compound	case	method	remark	result
yttrium-doped P6₃mc ZnO with 1.39% substitution on the zinc sublattice (5.9×10²⁰ dopant atoms/cm³)	periodic dopants in charge state q = 0, undoped lattice parameters from r2SCAN, w/o SOC	LAK on r2SCAN geometries	not checked against measurements	penetration of the Fermi level into the rigid conduction band of the undoped host filled with as many electrons 0.835 eV; density of states at the Fermi energy for a rigid-band model of the pristine host with equal electron density 1.4e+21 per eV per cm³
MgZnO2, Pmc2₁ phase, with 6.25% of O replaced by H (2.6 × 10^21 cm^-3)	ordered alloy, periodic array of neutral dopants, site beside 2 Mg and 2 Zn, at the undoped r2SCAN lattice, site symmetry m, no spin-orbit coupling	HSE06 on r2SCAN geometries	not checked against measurements; another form is close in energy, and other methods may prefer it	penetration of the Fermi level into the rigid conduction band of the undoped host filled with as many electrons 1.589 eV; density of states at the Fermi energy for a rigid-band model of the pristine host with equal electron density 3.3e+21 per eV per cm³
AlP (space group F-43m) doped with 7.6×10²⁰ cm⁻³ Si occupying 3.12% of the Al sublattice	periodic dopants in charge state q = 0, undoped lattice parameters from r2SCAN, w/o SOC	TASK on r2SCAN geometries	not checked against measurements	ε_F − ε_c 0.341 eV
GaSb (space group F-43m) doped with 5.5×10²⁰ cm⁻³ Se occupying 3.12% of the Sb sublattice	periodic dopant array, charge state q = 0, cell fixed to the undoped r2SCAN+rVV10 lattice, no SOC	LAK on r2SCAN geometries	not checked against measurements	penetration of the Fermi level into the rigid conduction band of the undoped host filled with as many electrons 0.464 eV; density of states at the Fermi energy for a rigid-band model of the pristine host with equal electron density 3.2e+21 per eV per cm³
BP (F-43m) with S on 6.25% of the P sites (2.7×10²¹ cm⁻³)	periodic array of neutral dopants, at the undoped r2SCAN lattice, no spin-orbit coupling	r2SCAN	not checked against measurements	penetration of the Fermi level into the rigid conduction band of the undoped host filled with as many electrons 0.468 eV; density of states at the Fermi energy for a rigid-band model of the pristine host with equal electron density 9.4e+21 per eV per cm³
2H-WSe2 (space group P63/mmc) with Br replacing 2.08% of the Se atoms (6.7×10²⁰ cm⁻³)	bulk layered compound, periodic impurities in the neutral charge state, lattice vectors from r2SCAN+rVV10 before doping, SOC off	TASK on r2SCAN+rVV10 geometries	not checked against measurements	penetration of the Fermi level into the rigid conduction band of the undoped host filled with as many electrons 0.131 eV; density of states at the Fermi energy for a rigid-band model of the pristine host with equal electron density 1.1e+22 per eV per cm³
InSb (space group F-43m) doped with 4.5×10²⁰ cm⁻³ S occupying 3.12% of the Sb sublattice	periodic dopant array, charge state q = 0, cell fixed to the undoped r2SCAN+rVV10 lattice, no SOC	r2SCAN	not checked against measurements	penetration of the Fermi level into the rigid conduction band of the undoped host filled with as many electrons 0.942 eV; density of states at the Fermi energy for a rigid-band model of the pristine host with equal electron density 2.6e+21 per eV per cm³
BP (F-43m) with a substitutional tin concentration of 2.7×10²¹ cm⁻³ (6.25% of the boron sublattice)	periodic dopants in charge state q = 0, undoped lattice parameters from r2SCAN, w/o SOC	r2SCAN	not checked against measurements	penetration of the Fermi level into the rigid conduction band of the undoped host filled with as many electrons 0.468 eV; density of states at the Fermi energy for a rigid-band model of the pristine host with equal electron density 9.4e+21 per eV per cm³
β-Ga2O3 (C2/m) with I on 5.56% of the O sites (3.2×10²¹ cm⁻³)	periodic array of neutral dopants, site beside 3 Ga (1 of them tetrahedral), at the undoped r2SCAN lattice, no spin-orbit coupling	r2SCAN	not checked against measurements	penetration of the Fermi level into the rigid conduction band of the undoped host filled with as many electrons 1.895 eV; density of states at the Fermi energy for a rigid-band model of the pristine host with equal electron density 3.6e+21 per eV per cm³
anatase TiO2 (I41/amd) with H on 1.56% of the O sites (9.1×10²⁰ cm⁻³)	periodic array of neutral dopants, at the undoped r2SCAN lattice, no spin-orbit coupling	TASK on r2SCAN geometries	not checked against measurements	electron Fermi energy (E_F − E_c) with the donors replaced by host atoms and their electrons compensated by jellium 0.303 eV
wurtzite CdSe (P6₃mc) in which 1.39% of the Se sites hold Cl, a dopant density of 2.4×10²⁰ cm⁻³	periodic dopant array, charge state q = 0, cell fixed to the undoped r2SCAN+rVV10 lattice, no SOC	LAK on r2SCAN geometries	not checked against measurements	electron Fermi energy (E_F − E_c) with the donors replaced by host atoms and their electrons compensated by jellium 0.740 eV
bismuth-doped P6₃mc ZnO with 1.39% substitution on the zinc sublattice (5.9×10²⁰ dopant atoms/cm³)	periodic dopants in charge state q = 0, undoped lattice parameters from r2SCAN, w/o SOC	r2SCAN	not checked against measurements	ε_F − ε_c 0.738 eV
wurtzite CdSe (P6₃mc) in which Br replaces 6.25% of the Se atoms, a dopant density of 1.1×10²¹ cm⁻³	periodic dopant array, charge state q = 0, cell fixed to the undoped r2SCAN+rVV10 lattice, no SOC	LAK on r2SCAN geometries	not checked against measurements	penetration of the Fermi level into the rigid conduction band of the undoped host filled with as many electrons 1.420 eV; density of states at the Fermi energy for a rigid-band model of the pristine host with equal electron density 2.1e+21 per eV per cm³
Zn2SnO4 (P4122) with Sb/(Sb+Zn) = 3.12% (7.7×10²⁰ cm⁻³)	neutral dopants periodically arranged on sites of symmetry 2 with 4-fold oxygen coordination, undoped lattice constants from r2SCAN, SOC omitted	TASK on r2SCAN geometries	not checked against measurements; the Fermi level is uncertain	ε_F − ε_c 0.727 eV
Pmc2₁ MgZnO2 with an Nb-for-Zn substitution level of 3.12% (6.6×10²⁰ cm⁻³)	ordered alloy supercell, periodic charge-neutral doping, pristine r2SCAN lattice constants, SOC not included	LAK on r2SCAN geometries	not checked against measurements	ε_F − ε_c 0.723 eV
2H-WSe2 (P63/mmc) doped on the Se site to Br/(Br + Se) = 6.25% (2.0×10²¹ cm⁻³)	bulk layered compound, periodic impurities in the neutral charge state, lattice vectors from r2SCAN+rVV10 before doping, SOC off	HSE06 on r2SCAN+rVV10 geometries	not checked against measurements	penetration of the Fermi level into the rigid conduction band of the undoped host filled with as many electrons 0.310 eV; density of states at the Fermi energy for a rigid-band model of the pristine host with equal electron density 1.4e+22 per eV per cm³
wurtzite CdS (P6₃mc) in which 2.78% of the Cd sites hold Ga, a dopant density of 5.5×10²⁰ cm⁻³	periodic dopant array, charge state q = 0, cell fixed to the undoped r2SCAN+rVV10 lattice, no SOC	r2SCAN	not checked against measurements	electron Fermi energy (E_F − E_c) with the donors replaced by host atoms and their electrons compensated by jellium 0.950 eV
crystalline InGaZnO4 (R3m) at a substitutional P doping level of 1.4×10²¹/cm³ (Ga-site fraction 11.1%)	periodically doped crystal, Ga and Zn segregated by layer, neutral dopants in a C_s configuration, cell held at the pristine r2SCAN size and shape, no spin-orbit interaction	LAK on r2SCAN geometries	not checked against measurements; another form is close in energy, and other methods may prefer it	electron Fermi energy (E_F − E_c) with the donors replaced by host atoms and their electrons compensated by jellium 1.855 eV
anatase TiO2 (I41/amd) with Ta on 6.25% of the Ti sites (1.8×10²¹ cm⁻³)	periodic array of neutral dopants, at the undoped r2SCAN lattice, no spin-orbit coupling	HSE06 on r2SCAN geometries	not checked against measurements	electron Fermi energy (E_F − E_c) with the donors replaced by host atoms and their electrons compensated by jellium 0.540 eV
cubic SrTiO3 (Pm-3m) with Ce on 6.25% of the Sr sites (1.0×10²¹ cm⁻³)	periodic array of neutral dopants, at the undoped r2SCAN lattice, no spin-orbit coupling	TASK on r2SCAN geometries	not checked against measurements; forms that distort the whole host were lower	ε_F − ε_c 0.143 eV
BP (F-43m) with Te on 3.12% of the P sites (1.3×10²¹ cm⁻³)	periodic array of neutral dopants, at the undoped r2SCAN lattice, no spin-orbit coupling	LAK on r2SCAN geometries	not checked against measurements	penetration of the Fermi level into the rigid conduction band of the undoped host filled with as many electrons 0.296 eV; density of states at the Fermi energy for a rigid-band model of the pristine host with equal electron density 6.9e+21 per eV per cm³
BP (F-43m) with Sn on 1.56% of the B sites (6.7×10²⁰ cm⁻³)	periodic array of neutral dopants, at the undoped r2SCAN lattice, no spin-orbit coupling	TASK on r2SCAN geometries	not checked against measurements	electron Fermi energy (E_F − E_c) with the donors replaced by host atoms and their electrons compensated by jellium 0.199 eV
ZnSe (F-43m) with I on 6.25% of the Se sites (1.4×10²¹ cm⁻³)	periodic array of neutral dopants, at the undoped r2SCAN lattice, no spin-orbit coupling	TASK on r2SCAN geometries	not checked against measurements; the sampled k-points may miss some valleys	ε_F − ε_c 1.196 eV
BP (F-43m) with a substitutional silicon concentration of 1.3×10²¹ cm⁻³ (3.12% of the boron sublattice)	periodic dopants in charge state q = 0, undoped lattice parameters from r2SCAN, w/o SOC	HSE06 on r2SCAN geometries	not checked against measurements	electron Fermi energy (E_F − E_c) with the donors replaced by host atoms and their electrons compensated by jellium 0.312 eV